DFT results

crystal & method & remark & calculated gap without tail states [eV] \\
\hline
As0.28Sb0.2Se0.52 glass & r²SCAN+D3 & a learned potential made the glass & 1.505 \\
Ge0.18Si0.1Se0.511S0.209 glass & r²SCAN+D3 & a learned potential made the glass & 1.961 \\
Se-Ge glass (40 at.% Ge, balance Se) & DFT-HSE06 & a learned potential made the glass & 2.092 \\
Ge0.13As0.07Te0.288Se0.512 glass & r²SCAN+D3 & a learned potential made the glass & 1.345 \\
Ge0.1As0.2Se0.574S0.126 glass & r²SCAN+D3 & a learned potential made the glass & 1.746 \\
Ge0.14As0.1Se0.76 glass & DFT-HSE06 & a learned potential made the glass & 2.317 \\
amorphous Ge14As7S60.8Se18.2 & DFT-HSE06 & a learned potential made the glass & 2.931 \\
As0.54Te0.12Se0.34 glass & DFT-HSE06 & a learned potential made the glass & 1.861 \\
Ge0.29Si0.09Te0.62 glass & DFT-HSE06 & a learned potential made the glass & 1.295 \\
amorphous Ge25Se75 & DFT-HSE06 & a learned potential made the glass & 2.252 \\
Ge0.37S0.63 glass & DFT-HSE06 & a learned potential made the glass & 2.773 \\
As0.23Sb0.21S0.56 glass & DFT-HSE06 & a learned potential made the glass & 2.401 \\
Ge0.25Si0.06Se0.69 glass & DFT-HSE06 & a learned potential made the glass & 2.417 \\
amorphous As17Si9Se39.2Te34.8 & DFT-HSE06 & a learned potential made the glass & 1.701 \\
Ge0.32As0.28Te0.152Se0.248 glass & DFT-HSE06 & a learned potential made the glass & 1.648 \\
Te-As-Sb glass (20 at.% As and 20 at.% Sb, balance Te) & DFT-HSE06 & a learned potential made the glass & 1.281 \\